HfNb2Mo2 in No. 63
functional: r²SCAN
plasma frequency: 5.92 eV
rms Fermi velocity: 4.69 ×10⁵ m/s
resistivity times mean free path: 7.28 ×10⁻¹⁶ Ω m²
lowest plasma frequency: 4.83 eV
highest plasma frequency: 6.79 eV
resistivity times mean free path along best axis: 5.54 ×10⁻¹⁶ Ω m²

CsPbHoBr6 in No. 149
functional: r2SCAN+rVV10
volume: 41.2 Å³/atom

RbFe2Br6 in C2
functional: r2SCAN+U+rVV10
volume: 36.0 Å³/atom

MgMnV(PO4)2F2 in No. 1
functional: r2SCAN+U
volume: 11.8 Å³/atom

La2ZrO5 in No. 62
functional: r²SCAN
mean Bader basin volume (La): 18.9 Å³
mean Bader basin volume (Zr): 10.7 Å³
mean Bader basin volume (O): 15.4 Å³

V2Ni8Rh in No. 12
functional: r²SCAN
elastic constant (C44): 151 GPa
elastic constant (C55): 74.3 GPa
elastic constant (C66): 148 GPa
elastic constant (C15): -26.5 GPa
elastic constant (C25): 1.1 GPa
elastic constant (C35): 27.5 GPa

NiRu3Ir12 in No. 123
functional: r²SCAN
largest spin moment within a sphere: 0.60 μB

MnFeAl2 in No. 65
functional: r²SCAN
states at the Fermi level per eV per atom of its element (Mn 3d): 0.47
states at the Fermi level per eV per atom of its element (Fe 3d): 0.52
states at the Fermi level per eV per atom of its element (Al 3p): 0.20

MnH2P3O10·2H2O in No. 13
functional: r2SCAN+U+rVV10
elastic constant (C11): 49.4 GPa
elastic constant (C12): 11.5 GPa
elastic constant (C13): 13.2 GPa
elastic constant (C22): 78.2 GPa
elastic constant (C23): 14.1 GPa
elastic constant (C33): 78.5 GPa

Ca3Co4Ga2 in C2/m
functional: r²SCAN
field gradient Vzz (Ga): 10.8 ×10²¹ V/m²
field gradient's asymmetry (Ga): 0.49
quadrupole coupling size (Ga): 44.8 MHz
highest NQR line (Ga): 23.3 MHz

VCo2Zn in Fm-3m
functional: r²SCAN
absorption of a small sphere in water (400 to 700 nm): 7.3 μm²/μm³
absorption of a small sphere in water (700 to 1350 nm): 3.1 μm²/μm³

Sr2AcPaAs4 in P2/m
functional: r2SCAN+rVV10 shifted to the HSE06 gap
theoretical onset above band gap: 0.27 eV
onset of direct absorption at 10 per μm: 1.42 eV
direct absorption at 589 nm: 37 per μm
efficiency of an ideal solar cell 0.5 μm thick by direct absorption: 18.1 %

Ag2TeS3 in No. 15
functional: r²SCAN
plasma frequency: 0.35 eV
rms Fermi velocity: 2.08 ×10⁵ m/s
resistivity times mean free path: 906 ×10⁻¹⁶ Ω m²
lowest plasma frequency: 0.22 eV
highest plasma frequency: 0.47 eV
resistivity times mean free path along best axis: 588 ×10⁻¹⁶ Ω m²

Pt6Sn2B in No. 12
functional: r²SCAN
states at the Fermi level: 0.28 per eV per atom

Zn5TeSe4 in No. 119
functional: r²SCAN
electron effective mass: 0.13 m_e

NaMgUCl6 in No. 163
functional: r2SCAN+U
site moments (U): 2.72 μB

ZnAl2SeS3 in No. 1
functional: HSE06
theoretical least direct gap: 3.96 eV
theoretical band gap with spin-orbit coupling: 3.88 eV

TlGdSeS in No. 160
functional: r2SCAN+rVV10
electron density of states mass: 3.1 m_e
effective density of conduction states at 300 K: 1.4e+20 per cm³
distance to the next conduction band of its spin: 0.08 eV
hole mass: 0.36 m_e
hole density of states mass: 0.40 m_e
effective density of valence states at 300 K: 6.3e+18 per cm³

Fe4Rh2Pd3 in No. 164
functional: r²SCAN
permittivity at 633 nm (ε1): -1.5
permittivity at 633 nm (ε2): 27

Mn2Co in C2/m
functional: r²SCAN
log moment slope with log volume: 0.75
hydrostatic bulk modulus: 114 GPa

BaCoGa in No. 129
functional: r2SCAN+rVV10
interband ε2 (0.5 eV): 24
interband ε2 (0.75 eV): 24
interband ε2 (1 eV): 21
interband ε2 (1.25 eV): 19
interband ε2 (1.5 eV): 18
interband ε2 (2 eV): 12

NaYHgCl6 in No. 163
functional: r2SCAN+rVV10
volume: 26.5 Å³/atom

Ba2AuZn7 in No. 115
functional: r²SCAN
interband ε2 (3 eV): 6.2
interband ε2 (5 eV): 4.7

CoNi3Ir2 in No. 70
functional: r²SCAN
states at the Fermi level per eV per atom of its element (Co 3d): 1.08
states at the Fermi level per eV per atom of its element (Ni 3d): 0.79
states at the Fermi level per eV per atom of its element (Ir 5d): 0.93

Zr3Sn4Sb2 in No. 5
functional: r²SCAN
mean Bader charge (Zr): 1.28 e
mean Bader charge (Sn): -0.54 e
mean Bader charge (Sb): -0.84 e

Sr2AgGa3Sn4 in No. 115
functional: r²SCAN
field gradient Vzz (Sr): -1.01 ×10²¹ V/m²
field gradient's asymmetry (Sr): 0.12
quadrupole coupling size (Sr): 7.47 MHz
highest NQR line (Sr): 1.24 MHz
field gradient Vzz (Ag): -2.95 ×10²¹ V/m²
field gradient's asymmetry (Ag): 0.00

Cs3Cd2Br3Cl4 in Immm
functional: r2SCAN+rVV10
energy above hull: 24 meV/atom
cohesive energy: 3.00 eV/atom
density: 4.19 g/cm³

K4PaU3O12 in No. 229
functional: r2SCAN+U shifted to the HSE06 gap
onset of direct absorption at 10 per μm: 5.18 eV
direct absorption at 589 nm: 0.00 per μm
efficiency of an ideal solar cell 0.5 μm thick by direct absorption: 0.0 %

ScCo2As2 in No. 129
functional: r²SCAN
magnetisation: 0.11 T
spin polarisation at Fermi level: -10 %

HfNbSe4 in No. 12
functional: r2SCAN+rVV10
states at the Fermi level: 0.39 per eV per atom

CsBiMgSe3 in No. 11
functional: r2SCAN shifted to the HSE06 gap + spin-orbit coupling
theoretical onset above band gap: 0.23 eV
onset of direct absorption at 10 per μm: 2.11 eV
direct absorption at 589 nm: 9.4 per μm
efficiency of an ideal solar cell 0.5 μm thick by direct absorption: 21.0 %

Mg2Rh5SiP2 in No. 127
functional: r²SCAN
states at the Fermi level per eV per atom of its element (Rh 4d): 0.34
states at the Fermi level per eV per atom of its element (Si 3p): 0.26
states at the Fermi level per eV per atom of its element (P 3p): 0.22